Q: What does DFT (r2SCAN) give for K₂SbBr₆ (space group P2₁/c)?
A: The magnetic moment is 0.00 μB per atom.